Simulation summary

Compound & Symmetry & Case & Theory & Density of states within about 0.2 eV of the Fermi level [states/eV per atom] & Energy relative to the unstrained cell [meV/atom] & Mean in-plane stress, positive in tension [GPa] \\
\hline
HfCoGe2 & P4/nmm & +4.5% biaxial strain in the (110) plane & r²SCAN+rVV10 & 0.452 & 55.54 & 11.67 \\